| compound | space group | system | theory | remark | result |
|---|---|---|---|---|---|
| tetragonal moly disilicide (MoSi₂) | I4/mmm | vacancies created by randomly removing Mo atoms, 5.8 defects per 100 lattice sites, i.e. 17% of the Mo sublattice | r2SCAN on PBEsol geometries | - | rough share of the projected density of states at the Fermi level (on Mo) 68 %; rough share of the projected density of states at the Fermi level (on Si) 32 % |
| cubic trinickel silicide (Ni₃Si) | Pm-3m | vacancies created by randomly removing Ni atoms, 5.8 defects per 100 lattice sites, i.e. 8% of the Ni sublattice | r2SCAN on PBEsol geometries | - | rough share of the projected density of states at the Fermi level (on Si) 1 %; rough share of the projected density of states at the Fermi level (on Ni) 99 % |
| trigonal Ni₂Al₃ | P-3m1 | disorder due to antisite defects, degree of long-range order η = 0.75, 1 for perfect order, 0 for a random alloy | r2SCAN on PBEsol geometries | - | rough share of the projected density of states at the Fermi level (on Al) 13 %; rough share of the projected density of states at the Fermi level (on Ni) 87 % |
| cubic gold dialuminide (AuAl₂) | Fm-3m | gold atoms randomly occupying aluminum lattice sites, 5.8 defects per 100 lattice sites, i.e. 9% of the Al sublattice | r2SCAN on PBEsol geometries | - | rough share of the projected density of states at the Fermi level (on Al) 33 %; rough share of the projected density of states at the Fermi level (on Au) 67 % |
| RuSi | Pm-3m | randomly placed Si vacancies, 11.8 per 100 lattice sites, or 24% of the Si sites | r2SCAN on PBEsol geometries | - | rough share of the projected density of states at the Fermi level (on Si) 1 %; rough share of the projected density of states at the Fermi level (on Ru) 99 % |
| amorphous Al3Y | - | melt-quenched | r2SCAN on PBEsol geometries | a learned potential made the glass | rough share of the projected density of states at the Fermi level (on Al) 31 %; rough share of the projected density of states at the Fermi level (on Y) 69 % |
| orthorhombic titanium monosilicide (TiSi) | Pnma | random distribution of interstitial oxygen, N_defects/N_sites = 3.1/100 | r2SCAN on PBEsol geometries | - | rough share of the projected density of states at the Fermi level (on Ti) 94 %; rough share of the projected density of states at the Fermi level (on Si) 5 %; rough share of the projected density of states at the Fermi level (on O) 1 % |
| RuAl | Pm-3m | antisite disorder, long-range order parameter 0.51, where 1 is ordered and 0 random | r2SCAN on PBEsol geometries | run without spin, though such a defect may be magnetic | rough share of the projected density of states at the Fermi level (on Ru) 98 %; rough share of the projected density of states at the Fermi level (on Al) 2 % |